Computed values

compound, symmetry, case, method, remark, distance from Ba to C (the 4 nearest C) [Å], stretching force constant between Ba and C (the 4 nearest C) [eV/Å²]
C, Fd-3m, "Ba on C's site, charge +2, 2 unpaired electrons", DFT-HSE06, "from a small supercell, whose images affect the defect strongly", 2.08, 17.4